DFT results

crystal  case  theory  average effective coordination number of La  mean bond length around La [Å]  average effective coordination number of Zr  mean bond length around Zr [Å]  average effective coordination number of V  mean bond length around V [Å]
tetragonal (P42/nmc) ZrO2 with La on 3.12% of the cation sites and V on 3.12% of the cation sites  stress-free, one quasi-random Zr30LaVO64 cell  r2SCAN+rVV10  7.9  2.405  6.6  2.150  4.0  1.738